TaW8Mo3 (C2/m) | r²SCAN | formation energy: -0.03 eV per atom
LaMg5Sn2 (Immm) | r²SCAN | real relative permittivity (n² − k²) at 633 nm: -1.4 | dielectric loss factor ε″ at 633 nm wavelength: 21
monoclinic AuCsSiS3 (#12) | r2SCAN+rVV10 shifted to the HSE06 gap | RI (long-wavelength limit): 2.13 | high-frequency relative permittivity: 4.53 | refractive index at 589 nm: 2.21 | birefringence in the long-wavelength limit: 0.239 | birefringence at 589 nm: 0.276 | Abbe number: 18
monoclinic Yb(CH3ON)2(HCO2)3 (#5) | r²SCAN | bulk modulus B: 40 GPa